## Cs2GeCl5I (I4mm, No. 107), +0.75% (110) biaxial strain
r2SCAN results
lattice strain Δd/d_0 of the (110) planes: -0.623 %

## Ca4TaNbP6 (C2, No. 5)
optB88-vdW results
average volume per atom: 26.0 A^3/atom

## MgVO3 (Cmcm, No. 63), +0.8% (100) biaxial strain
HISS results
total magnetic moment per atom: 0.20 Bohr magnetons per atom

## Mg2Cd5STe6 (R3m), +2.4% biaxial strain in the (0001) plane
r2SCAN results
total energy per atom referenced to zero strain: 8.415 meV/atom
average in-plane stress (tensile positive): 1.650 GPa

## Mo3Ir (Pm-3n), +1% uniaxial strain along [111]
HSE12 results
average DOS within approximately ±0.2 eV of the Fermi level: 0.697 states/eV per atom
total energy per atom referenced to zero strain: 1.274 meV/atom
uniaxial tensile stress (negative in compression): 2.557 GPa

## theta-manganese mononitride (I4/mmm, No. 139), +3% [110] uniaxial strain
r²SCAN+rVV10 results
total magnetic moment per atom: 0.00 Bohr magnetons per atom

## Hf2AlSiGe (Imm2)
HSE06 results
lowest zone-centre optic mode frequency (negative when imaginary): 71.26 1/cm

## LuWO4 (P2/c, No. 13), +0.8% (010) biaxial strain
r²SCAN+D3(BJ) results
calculated bandgap: 0.00 eV

## MgGdCu2 (Fm-3m, No. 225)
HISS results
remark: without LO-TO splitting
highest Γ-point phonon frequency: 215 1/cm

## Sn2GePb5 (R3m)
r2SCAN results
lowest zone-centre optic mode frequency (negative when imaginary): 16.36 1/cm

## MgPtSi (F-43m)
MS1 results
average volume per atom: 17.3 A^3/atom

## RbNaTeBr6 (P312)
PET-MAD-S 1.6 (machine-learned potential) results
lowest zone-centre optic mode frequency (negative when imaginary): 13.60 1/cm

## V4CN3 (Cmm2, No. 35), using the Ta4CN3 cell parameters
WC results
average DOS within approximately ±0.2 eV of the Fermi level: 0.783 states/eV per atom

## TaW2Mo5 (I4/mmm, No. 139)
EAM (force field) results
lowest zone-centre optic mode frequency (negative when imaginary): 119.4 1/cm

## Rh2IrCu3 (Amm2, No. 38)
r2SCAN results
mass density: 12.67 g cm⁻³
average nearest-neighbour interatomic distance: 2.585 Å
Ir–neighbour distance averaged over the 12 closest atoms: 2.641 Å

## Rb2Ag2ThO4 (C2/m)
SevenNet-l3i5 (machine-learned potential) results
remark: without LO-TO splitting
highest Γ-point phonon frequency: 603 1/cm

## ordered GeS0.8Se0.2 (C2/m, No. 12)
PBE0-1/3 results
remark: doubtful: the k-mesh, or the interpolation on it, may be too coarse
calculated bandgap: 0.81 eV

## YAg2Zn2 (I4/mmm, No. 139), +2.4% (110) biaxial strain
r2SCAN results
lowest zone-centre optic mode frequency (negative when imaginary): 84.93 1/cm

## Ba2Ir2CoRhB4 (C222, No. 21)
HSE06 results
remark: without LO-TO splitting
highest Γ-point phonon frequency: 761 1/cm

## C3Si (Pmma, No. 51)
r²SCAN+SOC results
E_f: 0.40 eV/atom

## ordered Sr0.25Ca0.75S (Cmmm, No. 65)
vdW-DF-cx results
E_f: -2.33 eV/atom

## Sc5C3N (P63mc), +1.5% shear strain between [0001] and [1-100]
r2SCAN results
average nearest-neighbour interatomic distance: 2.136 Å
shortest Sc–X distance (X in the first shell): 2.058 Å
longest Sc–neighbour distance in the first coordination sphere: 2.322 Å

## PtPd (P6_3/mmc, No. 194)
HSE06 results
calculated bandgap: 0.00 eV

## Pb3CdTe4 (C2/m)
optB86b-vdW results
hole eff. mass (directional harmonic avg.): 0.158 m₀